r2SCAN predicts that CuScGeS4 (I-4) has a shear modulus (Hill average) of 13.18 GPa, a Young's modulus (Hill average) of 35.75 GPa, an elastic constant C11 of 54.94 GPa, an elastic constant C12 of 26.12 GPa and an elastic constant C13 of 40.39 GPa.

PET-OMat-S (machine-learned potential) predicts that Hf2PdAu (Fm-3m, #225) has a shear modulus (Hill average) of 18.89 GPa, a Young's modulus (Hill average) of 54.34 GPa, an elastic constant C11 of 156.2 GPa, an elastic constant C12 of 141.4 GPa, an elastic constant C44 of 34.66 GPa and a Poisson's ratio (Hill average) of 0.438.

PET-OMat-S (machine-learned potential) gives RbCd4P2As (P4/mmm, #123) a shear modulus (Hill average) of 8.71 GPa, a Young's modulus (Hill average) of 23.43 GPa, an elastic constant C11 of 64.49 GPa, an elastic constant C12 of 15.51 GPa, an elastic constant C13 of 11.84 GPa and an elastic constant C33 of 32.24 GPa.

PBEsol predicts that Mg3HfTi2Ir3Al3 (Imm2) has a shear modulus (Hill average) of 73.53 GPa, a Young's modulus (Hill average) of 190.8 GPa, a highest zone-centre vibration of the computed cell of 399.5 cm⁻¹, an energy of mixing from MgTiIrAl and MgHfIrAl in the F-43m structure of 2.642 meV/atom, a Poisson's ratio (Hill average) of 0.297 and a longitudinal speed of sound in a polycrystal of 5.295 km/s.

PBEsol predicts that BaGe2Te3 (P-3m1, #164) has a shear modulus (Hill average) of 29.06 GPa, a Young's modulus (Hill average) of 71.82 GPa, an elastic constant C11 of 77.84 GPa, an elastic constant C12 of 16.13 GPa and an elastic constant C13 of 35.84 GPa.

PBEsol predicts that In2AlGaP2Sb2 (Pm) has a shear modulus (Hill average) of 29.07 GPa, a Young's modulus (Hill average) of 74.78 GPa, a highest zone-centre vibration of the computed cell of 360.6 cm⁻¹, an energy of mixing from InGaPSb and InAlPSb in the Pm structure of 0.517 meV/atom, a Poisson's ratio (Hill average) of 0.286 and a Vickers hardness (empirical estimate) of 4.390 GPa.

PET-OMat-S (machine-learned potential) gives LaPd4Cu (Cmmm) a shear modulus (Hill average) of 45.14 GPa, a Young's modulus (Hill average) of 120.2 GPa, a Poisson's ratio (Hill average) of 0.332, a longitudinal speed of sound in a polycrystal of 4.328 km/s, a transverse speed of sound in a polycrystal of 2.171 km/s and an elastic Debye temperature of 275.9 K.

PBEsol predicts that Rb2BaThS4 (P2/m, #10) has a shear modulus (Hill average) of 20.05 GPa, a Young's modulus (Hill average) of 50.78 GPa, a Poisson's ratio (Hill average) of 0.266, a longitudinal speed of sound in a polycrystal of 3.759 km/s and a transverse speed of sound in a polycrystal of 2.121 km/s.

PET-MAD-S 1.6 (machine-learned potential) predicts that AgPtSb (F-43m, #216) has a shear modulus (Hill average) of 11.44 GPa, a Young's modulus (Hill average) of 33.35 GPa, an elastic constant C11 of 145.1 GPa, an elastic constant C12 of 121.0 GPa, an elastic constant C44 of 11.06 GPa and a Poisson's ratio (Hill average) of 0.457.

SevenNet-l3i5 (machine-learned potential) predicts that Pt4Zn3Al (I4/mmm, #139) has a shear modulus (Hill average) of 36.87 GPa, a Young's modulus (Hill average) of 103.6 GPa, an elastic constant C11 of 230.7 GPa, an elastic constant C12 of 166.1 GPa, an elastic constant C13 of 154.8 GPa and an elastic constant C33 of 228.8 GPa.

PET-MAD-S 1.6+D3(BJ) (machine-learned potential) gives LiTaRuPb (F-43m, #216) a shear modulus (Hill average) of 56.22 GPa, a Young's modulus (Hill average) of 153.2 GPa, an elastic constant C11 of 241.9 GPa, an elastic constant C12 of 158.5 GPa, an elastic constant C44 of 68.65 GPa and a Poisson's ratio (Hill average) of 0.363.

MACE-MPA-0 (machine-learned potential) gives V2RhC (P6_3/mmc, #194) a shear modulus (Hill average) of 79.98 GPa, a Young's modulus (Hill average) of 211.6 GPa, an elastic constant C11 of 324.3 GPa, an elastic constant C12 of 137.6 GPa, an elastic constant C13 of 131.7 GPa and an elastic constant C33 of 342.3 GPa.